First-principles data

Q: What does r2SCAN give for the (100) facet of Ta8W (No. 139) (thickness t = 4.9 Å)?
A: The electron work function is 3.72 eV.

Task: estimate the r2SCAN result for the (11-20) facet of Sc4Pt2AgZn (No. 166) (thickness t = 11.6 Å).
Answer: electron work function 3.74 eV

Task: estimate the OFR2 result for the (101) facet of Mg4NbRh5 (No. 123) (thickness t = 12.2 Å).
Answer: electron work function 3.76 eV

Q: What does PBEsol give for the (10-10) facet of SrMgAu2Ga2 (No. 164) (thickness t = 3.9 Å)?
A: The electron work function is 3.80 eV.

Q: What does r2SCAN give for a (001) film of Ta4Au (about 11 Å thick ({110} on the underlying cubic axes), with V for the outermost Ta)?
A: The electron work function is 4.41 eV.

Q: What does BEEF-vdW give for the (100) facet of TaMnPt2 (No. 139) (thickness t = 7.7 Å)?
A: The electron work function is 4.74 eV.

Task: estimate the r2SCAN result for the (10-10) surface of Y2Zn6Ge3 (P-62m) (19.4 Å film).
Answer: electron work function 3.80 eV

Task: estimate the r2SCAN+D3(BJ)-ATM result for the (100) facet of ZrPd7As2 (No. 139) (thickness t = 4.0 Å).
Answer: electron work function 4.59 eV

Task: estimate the HSE06 result for the (101) surface of BaCa (P4/nmm) (8.3 Å film).
Answer: electron work function 2.55 eV

Q: What does LDA give for the (101) facet of YAu4Sn (No. 123) (thickness t = 13.5 Å)?
A: The electron work function is 4.69 eV.

Q: What does r2SCAN give for the (100) surface of BaMnFeAs2 (I-4m2) (7.9 Å film)?
A: The electron work function is 3.75 eV.

Q: What does PBEsol give for the (100) surface of SrIr2Si2 (I4/mmm) (4.1 Å film)?
A: The electron work function is 4.06 eV.

Task: estimate the r2SCAN result for the (110) facet of Rh2Sn (No. 62) (thickness t = 10.0 Å).
Answer: electron work function 4.45 eV

Q: What does r2SCAN give for a (100) surface slab of Y2Mo2Ge2C (ca. 9 Å thick, in the ordered crystal's own setting, outermost Mo sites occupied by Cr) (remark: doubtful)?
A: The electron work function is 3.56 eV.

Q: What does PBEsol+D3(BJ) give for arsenic at the tellurium position (As_Te) (site 2 of 6) in a sheet of Bi5SbS3Te6 (site fraction 1/12) (remark: doubtful)?
A: The electron work function is 4.98 eV.

Task: estimate the SOGGA result for the (100) surface of Ti6MoCu (I4/mmm) (4.3 Å film).
Answer: electron work function 4.08 eV

Task: estimate the PBEsol result for the (100) surface of SmZn2Al2 (I4/mmm) (8.3 Å film) (remark: not the ground state).
Answer: electron work function 3.91 eV

Task: estimate the r2SCAN result for the (110) facet of Hf2AgCu (No. 99) (thickness t = 7.0 Å).
Answer: electron work function 4.22 eV

Task: estimate the HSEsol result for the (10-10) facet of Ti6CuGa2 (No. 189) (thickness t = 6.3 Å).
Answer: electron work function 4.14 eV

Q: What does r2SCAN+SOC give for the (100) facet of TiTaW4 (No. 65) (thickness t = 8.9 Å)?
A: The electron work function is 4.78 eV.

Q: What does PBEsol give for the (110) facet of Fe7Ga3 (No. 12) (thickness t = 10.5 Å)?
A: The electron work function is 4.33 eV.

Q: What does HSE06 give for the (100) facet of MgLaGa2Al (No. 119) (thickness t = 8.6 Å)?
A: The electron work function is 3.94 eV.

Task: estimate the r2SCAN+D3(BJ)-ATM result for the (10-10) surface of Mg2IrAl3 (P63/mmc) (13.6 Å film).
Answer: electron work function 3.81 eV

Q: What does rVV10 give for the (100) surface of BaPd2P4 (I4/mmm) (6.8 Å film)?
A: The electron work function is 4.12 eV.

Task: estimate the PBEsol result for the (11-20) facet of Sc2Ir3Zn (No. 164) (thickness t = 13.3 Å).
Answer: electron work function 4.44 eV

Q: What does r2SCAN give for the (101) facet of TaV2Fe3 (No. 123) (thickness t = 10.7 Å)?
A: The electron work function is 3.87 eV.

Q: What does HSE06 give for the (100) facet of V4N3 (No. 139) (thickness t = 4.0 Å)?
A: The electron work function is 3.37 eV.

Task: estimate the LDA result for a sheet of Sn2Te3 (Pnma) (2 layers).
Answer: electron work function 4.90 eV

Q: What does HSE06 give for the (110) surface of La3Ag2Zn (P4/mmm) (5.3 Å film)?
A: The electron work function is 2.68 eV.

Q: What does r2SCAN give for the (10-10) facet of Sc2Pd3Al (No. 164) (thickness t = 11.7 Å)?
A: The electron work function is 3.82 eV.

Task: estimate the HSE06 result for a (10-10) surface slab of BaGa5 (≈8 Å thick, Ga → Al substitution at the outermost Ga sites).
Answer: electron work function 4.09 eV

Q: What does rVV10 give for a sheet of HfTi2Te6 (P-31m) (1 layer) (remark: doubtful)?
A: The electron work function is 4.93 eV.